Formula  Symmetry  Case  Theory  Remark  net magnetization [Bohr magnetons per atom]
Rh₂CoFe₅  I4/mmm, no. 139  -0.75% biaxial strain in the (001) plane  DFT (r2SCAN)  -  2.33
MnPS3  C2/m  -  rev-vdW-DF2  -  0.00
MnCo4Fe4  I4/mmm  -  hybrid DFT (HSE06)  -  2.70
MnCr₂ZrO₈  Cm, no. 8  -  HSE03  -  0.58
InCoFeHf  F4̄3m, no. 216  on the lattice of TiFeCoIn  DFT (PBEsol)  -  0.00
LiMnSbO  Pmma  -  DFT (r2SCAN)  -  0.00
TaFePb₂O₆  P4/mmm, no. 123  -1.2% biaxial strain in the (110) plane  hybrid DFT (HSE06)  not the ground state  0.50
Ir₂MnGa  P4/mmm, no. 123  -  WC  -  1.00
RuCo2NiAl2  P3m1  at 2.5 GPa  hybrid DFT (HSE06)  -  0.51
TiMnLaSi₂  I4̄m2, no. 119  on the lattice of LaMnTiGe2  MS-PBEl  doubtful  0.37
FeCo7  Fm-3m  -2% biaxial strain in the (001) plane  DFT (PBEsol)  -  1.71
In₃VO₆  R3, no. 146  spins ferromagnetic  DFT (LDA)  -  0.19